Simulation summary

Q: What does r2SCAN+rVV10 give for aniline adsorbed on clean Ru(10-10) surface (0.92 nm² cell) (remark: r2SCAN+rVV10's magnetism here may be an artefact)?
A: The molecular adsorption energy (negative if bound) is -3.16 eV.

Q: What does ωB97M-V//r2SCAN+rVV10 give for the reaction Al-O-H* + Hf(NMe2)4 → Al-O-Hf(NMe2)3* + HNMe2 (next cycle's ligand exchange; following O-H* + AlMe3 → O-AlMe2* + CH4 and then O-AlMe2* + H2O → O-AlMe(OH)* + CH4 and then O-AlMe(OH)* + H2O → O-Al(OH)2* + CH4; the grafted Al is bonded to one O and one OH of the surface) on α-cristobalite SiO2(101) with 4.9 single silanols per nm² (1.63 nm² cell) (remark: r2SCAN+rVV10 missed its lab check on barriers; a barrierless path may exist; a higher saddle may lie on the way; a lower path may exist; other bonds change too)?
A: The activation barrier (from the adsorbed state) is 0.71 eV, the transition-state energy (relative to the separated reactants) is -1.44 eV, the reverse barrier (from the adsorbed products) is 0.92 eV and the overall barrier (largest rise from any state to a later one, desorption included) is 1.63 eV.

Task: estimate the LAK on r2SCAN geometries result for an O atom (bonded to 4 In; 4.00 Å from the defect) at interstitial H (charge +1; as a hydroxyl; nearest metals In at 2.6 Å, In at 2.6 Å, Ga at 2.8 Å, In at 2.8 Å and In at 3.2 Å) in amorphous In-Ga oxide (In:Ga = 3:1) (remark: such values missed their lab check; a learned potential made the glass; includes a lasting rearrangement of the glass).
Answer: quadrupole coupling C_Q of ¹⁷O 2.81 MHz

Q: What does harmonic transition-state theory on RPBE//rev-vdW-DF2 give for dissociation of adsorbed AlH2(N(CH3)3) into adsorbed AlH(N(CH3)3) and an adsorbed H atom on the (111) surface of Rh?
A: The log10 of the backward rate constant in s⁻¹ (300 °C, per site at unit coverages) is 12.3.